First-principles data

When NiSi on Si(111), with segregated Mg is calculated with DFT (r2SCAN), the interfacial energy γ is 1.06 J m⁻².
We ran HSE06 with r2SCAN's spin-orbit shift on SnS on MoSeS and found that its calculated bandgap of MoSeS is 1.938 eV and its calculated bandgap of SnS is 2.126 eV.
When Sb2Te3 on ZrNCl is calculated with HSE06 with r2SCAN's spin-orbit shift, the calculated bandgap of ZrNCl is 2.881 eV and the calculated bandgap of Sb2Te3 is 0.718 eV.
We ran r2SCAN+rVV10 on orthorhombic ScAlO3(001) covered by cubic Cu3Au(110) (remark: this method failed a lab check: work of separation) and found that its work of separation is 1.47 J m⁻².
When crystalline Nb3WC4 on amorphous HfO2 is calculated with r2SCAN with HSE06 band edges (remark: a learned potential made the glass; doubtful), the φBp is 3.797 eV.
We ran r2SCAN+rVV10 with HSE06 band edges on double perovskite Ca3WO6(001) on cubic CuCl(110) and found that its band offset VBM(Ca3WO6) − VBM(CuCl) is -1.38 eV and its band offset CBM(Ca3WO6) − CBM(CuCl) is 0.87 eV.
We ran DFT (r2SCAN) on ZrAl3 on AlSb(001) and found that its interfacial energy γ is 1.26 J m⁻².
When orthorhombic KCuO2(110) with a kagome CoSn(10-10) overlayer is calculated with r2SCAN+rVV10 with HSE06 band edges (remark: this method failed a lab check: a barrier's change between two metals on one substrate), the φBn is 0.55 eV and the φBp is 2.40 eV.